Calculated properties

According to DFT-HSE06, CoHf2N2 (Fmmm) has a calculated E_g of 0.00 eV.